First-principles data

## second intermediate in the aqueous cleavage of the Y-O bond of Y(OH)2(H2O)-OSi(OH)3 (a cluster model of a silicate of Y) by H2O2 (keeping its O-O bond), 3 further explicit waters, etchant at 1 mol/L, a path on which the metal first binds the new group; at this point: with the bond whole and a new group other than water on the metal
ωB97M-V/SMD//B3LYP-D4 results
Y(central)–O(leaving) Wiberg index: 0.40
partial charge on the central Y from IAO population analysis: 1.40 e
IAO charge on the leaving O: -1.00 e

## the second intermediate in the aqueous cleavage of the Y-O bond of Y(OH)2(H2O)-OSi(OH)3 (a cluster model of a silicate of Y) by HF with H3O⁺, 3 further explicit waters, etchant at 1 mol/L, its parts already together, a path on which the metal first binds the new group; at this point: with the bond whole and a new group other than water on the metal
ωB97M-V/SMD//B3LYP-D4 results
Y(central)–O(leaving) Wiberg index: 0.28
partial charge on the central Y from IAO population analysis: 1.60 e
IAO charge on the leaving O: -0.87 e
Wiberg bond index of the newly formed Y–F bond: 0.67

## first intermediate in the aqueous cleavage of the Y-O bond of Y(OH)2(H2O)-OY(OH)2(H2O) (a cluster model of Y2O3) by HF with H3O⁺, 3 further explicit waters, etchant at 1 mol/L, its parts already together, a path on which the metal first binds the new group; at this point: with the bond whole and a new group other than water on the metal
ωB97M-V/SMD//B3LYP-D4 results
Y(central)–O(leaving) Wiberg index: 0.42
partial charge on the central Y from IAO population analysis: 1.51 e
IAO charge on the leaving O: -0.85 e
Wiberg bond index of the newly formed Y–F bond: 0.61

## transition state in the aqueous cleavage of the Y-O bond of YCl2(H2O)-OY(OH)2(H2O) (a cluster model of Y2O3) by acid hydrolysis with H3O⁺, 3 further explicit waters, etchant at 1 mol/L, hydrolysis; at this point: Y-O breaks
ωB97M-V/SMD//B3LYP-D4 results
Y(central)–O(leaving) Wiberg index: 0.09
partial charge on the central Y from IAO population analysis: 1.25 e
IAO charge on the leaving O: -0.85 e

## the second transition state in the aqueous cleavage of the Y-O bond of Y(OH)F(H2O)-OY(OH)2(H2O) (a cluster model of Y2O3) by HF with H3O⁺, 3 further explicit waters, etchant at 1 mol/L, its parts already together, a path on which the metal first binds the new group; at this point: Y-O breaks
ωB97M-V/SMD//B3LYP-D4 results
Y(central)–O(leaving) Wiberg index: 0.08
partial charge on the central Y from IAO population analysis: 1.56 e
IAO charge on the leaving O: -0.84 e

## transition state in the aqueous cleavage of the Y-O bond of Y(OH)F(H2O)-OY(OH)2(H2O) (a cluster model of Y2O3) by acid hydrolysis with H3O⁺, 3 further explicit waters, etchant at 1 mol/L, hydrolysis; at this point: Y-O breaks
ωB97M-V/SMD//B3LYP-D4 results
Y(central)–O(leaving) Wiberg index: 0.10
partial charge on the central Y from IAO population analysis: 1.57 e
IAO charge on the leaving O: -0.87 e

## intermediate in the aqueous cleavage of the Y-O bond of YCl2(H2O)-OY(OH)2(H2O) (a cluster model of Y2O3) by HF with H3O⁺, 3 further explicit waters, etchant at 1 mol/L, its parts already together, a path on which the metal first binds the new group; at this point: with the bond whole and a new group other than water on the metal
ωB97M-V/SMD//B3LYP-D4 results
Y(central)–O(leaving) Wiberg index: 0.45
partial charge on the central Y from IAO population analysis: 1.24 e
IAO charge on the leaving O: -0.81 e
Wiberg bond index of the newly formed Y–F bond: 0.53

## first reaction intermediate formed when H3PO4 breaks the Y-O bond of Y(OH)2(H2O)-OY(OH)2(H2O) (a model cluster for Y2O3) in water, 3 further explicit waters, etchant at 1 mol/L, a path on which the metal first binds the new group; at this point: with the bond whole and a new group other than water on the metal
ωB97M-V/SMD//B3LYP-D4 results
Y(central)–O(leaving) Wiberg index: 0.48
partial charge on the central Y from IAO population analysis: 1.43 e
IAO charge on the leaving O: -0.82 e

## first intermediate in the cleavage of the Y–O bond of the Y2O3 cluster model YCl2(H2O)-OY(OH)2(H2O) by HF2⁻ in water, 3 further explicit waters, etchant at 1 mol/L, a path on which the metal first binds the new group; at this point: with the bond whole and a new group other than water on the metal
ωB97M-V/SMD//B3LYP-D4 results
Y(central)–O(leaving) Wiberg index: 0.44
partial charge on the central Y from IAO population analysis: 1.20 e
IAO charge on the leaving O: -0.82 e
Wiberg bond index of the newly formed Y–F bond: 0.59

## first saddle point on the reaction path for Y–O bond rupture by H3PO4 in water-solvated YCl2(H2O)-OY(OH)2(H2O) (cluster model for Y2O3), 3 further explicit waters, etchant at 1 mol/L, a path on which the metal first binds the new group; at this point: Y-O forms
ωB97M-V/SMD//B3LYP-D4 results
Y(central)–O(leaving) Wiberg index: 0.54
partial charge on the central Y from IAO population analysis: 1.31 e
IAO charge on the leaving O: -0.82 e
forming-bond Y–O Wiberg index: 0.08

## aqueous Y(OH)2(H2O)-OSi(OH)3, before any attack on the bond shown by the dash
ωB97M-V/SMD//B3LYP-D4 results
Y(central)–O(leaving) Wiberg index: 0.63
partial charge on the central Y from IAO population analysis: 1.64 e
IAO charge on the leaving O: -1.03 e
energy of the highest occupied molecular orbital: -10.566 eV
LUMO energy (may be a diffuse state): 0.450 eV

## first transition state in the aqueous cleavage of the Y-O bond of Y(OH)2(H2O)-OSi(OH)3 (a cluster model of a silicate of Y) by HF with H3O⁺, 3 further explicit waters, etchant at 1 mol/L, its parts already together, a path on which the metal first binds the new group; at this point: Y-F forms
ωB97M-V/SMD//B3LYP-D4 results
Y(central)–O(leaving) Wiberg index: 0.59
partial charge on the central Y from IAO population analysis: 1.56 e
IAO charge on the leaving O: -0.98 e
forming-bond Y–F Wiberg index: 0.11

## transition state 3 in the aqueous-phase Y–O scission of the Y2O3 model cluster YCl2(H2O)-OY(OH)2(H2O) by HCl, 3 further explicit waters, etchant at 1 mol/L, its parts already together, a path on which the metal first binds the new group; at this point: Y-O breaks
ωB97M-V/SMD//B3LYP-D4 results
Y(central)–O(leaving) Wiberg index: 0.06
partial charge on the central Y from IAO population analysis: 1.16 e
IAO charge on the leaving O: -0.67 e